rev-vdW-DF2 predicts that the band of the Si-B stretch of BH2 bonded to Si (one mode per cell) at the reacting site after the step BH3(g) → BH2* + H* (at two neighbouring top atoms (bare Si and bare Si)) on otherwise H-saturated Si(111) surface (computational cell 1.2 nm² in area) (remark: the product may have lower forms) has a harmonic wavenumber of 642 cm-1.
DFT-r2SCAN predicts that substitutional B on the Ga site complexed with substitutional Sn on the Ga site in zinc blende gallium monoarsenide [No. 216] (charge +1, Cs symmetry, local vibrational mode: the 2nd highest of 3) has a harmonic wavenumber of 498 cm-1, a harmonic wavenumber (64-site cell, one k-point) of 506 cm-1 and a harmonic wavenumber (¹⁰B in place of ¹¹B at the defect's B) of 521 cm-1.
DFT-PBEsol gives the band of the rock of CH2 bonded to C and Zn (one mode per cell) at the reacting site after the step ZnEt2 → ZnEt* + Et* on pristine Rh(111) (computational cell 1.0 nm² in area) (remark: such values missed their lab check in r2SCAN+rVV10; the product may have lower forms) a harmonic wavenumber of 590 cm-1.
r2SCAN+rVV10 predicts that a gain peak (mostly the O-H stretch of weakly hydrogen-bonded OH bonded to Si; the higher in wavenumber of 2 such) in the infrared difference spectrum (after less before, reacting groups only, field normal to the surface, 20 cm-1 line width) of the step O-MoOCl3* + NH3 → O-MoOCl2(NH2)* + HCl (earlier: MoOCl4 binds at O-H and loses Cl as HCl) on (101) surface of α-cristobalite SiO2 with 4.9 Q³ silanols/nm² (computational cell 1.6 nm² in area) (remark: such values missed their lab check in r2SCAN+rVV10; the product may have lower forms) has a harmonic wavenumber of 3702 cm-1.
HSE06 at r2SCAN's lattice gives a H interstitial complexed with a H interstitial in cubic cadmium(II) telluride (charge 0, D2d symmetry, local vibrational mode: the 2nd highest of 5, mainly a rattling of the whole H2 molecule, 2-fold degenerate) a harmonic wavenumber (64-site cell, one k-point) of 499 cm-1.
DFT-PBEsol predicts that the band of the Mo-N stretch of NH2 bonded to Mo and N (mixed with the skeletal bend at NH bonded to two Mo and N; antisymmetric Mo-N stretch of NH bonded to two Mo and N; one mode per cell) at the reacting site after the step N2H4 → NHNH2* + H* (N2H4 dissociates at a bond to H) on bare Mo(110) (1.1 nm² cell) (remark: such values missed their lab check in r2SCAN+rVV10; the product may have lower forms) has a harmonic wavenumber of 407 cm-1.
DFT-PBEsol gives the band of the bend of GeH bonded to three Si (2 modes per cell) at the reacting site before the step O-H* + HfCl4 → O-HfCl3* + HCl on Si0.5Ge0.5(100) with every dimer's Si capped by OH and its Ge by H, the OH groups on alternate sides of the row (computational cell 1.2 nm² in area) (remark: one random arrangement of the alloy) a harmonic wavenumber (intensity-weighted mean) of 540 cm-1.
rev-vdW-DF2 predicts that the band of the C-C stretch of CH3 bonded to C (mixed with the wag of CH2 bonded to C and Ru; rock of CH2 bonded to C and Ru; the higher in wavenumber of 2 such; one mode per cell) at the reacting site after the step Ru(dmbd)(CO)3 → Ru(dmbd)(CO)2* + CO* (dmbd = 2,3-dimethylbutadiene) on bare Al(111) (1.1 nm² cell) (remark: such values missed their lab check in r2SCAN+rVV10; the product may have lower forms) has a harmonic wavenumber of 892 cm-1.
PBEsol at r2SCAN's lattice gives a C antisite on the Si site complexed with a vacancy on the Si sublattice in 4H-carborundum (4H polytype, charge -2, Cs symmetry, local vibrational mode: the highest of 4 found about its light atoms, mostly of atoms other than the defect's C, in a phonon gap) (remark: its lab check passed, but had no case like this; the ground state's spin is unsure; further local modes may be missing) a harmonic wavenumber of 711 cm-1.
r2SCAN+rVV10 predicts that a gain peak (mostly the bend of OH bonded to Ga and In) in the infrared difference spectrum (after less before, reacting groups only, field normal to the surface, 20 cm-1 line width) of the step O-H* + O-AlCl2* → (O)2AlCl* + HCl (earlier: AlCl3 monomer binds at O-H and loses Cl as HCl) on InGaZnO4 (amorphous, surface OH: 6.9 nm⁻²) (computational cell 1.2 nm² in area) (remark: such values missed their lab check in r2SCAN+rVV10; one small patch, and a learned potential made the glass; other bonds also changed, which the equation doesn't show; the product may have lower forms) has a harmonic wavenumber of 1231 cm-1.
DFT-PBEsol gives the band of the symmetric Co-O stretch of O bonded to three Co (one mode per cell) at the reacting site after the step MoO2Cl2 → MoOCl2* + O* on pristine Co(0001) (computational cell 0.8 nm² in area) (remark: such values missed their lab check in r2SCAN+rVV10; the product may have lower forms) a harmonic wavenumber of 553 cm-1.
r2SCAN+rVV10 gives the band of the symmetric Cu-N stretch of N bonded to two C and two Cu (mixed with the motion of the slab's own bonds; one mode per cell) at the reacting site after the step SiMe3(NMe2) → SiMe3* + NMe2* on pristine Cu(110) (computational cell 1.1 nm² in area) (remark: such values missed their lab check in r2SCAN+rVV10; the product may have lower forms) a harmonic wavenumber of 305 cm-1 and a harmonic wavenumber with D in place of H of 280 cm-1.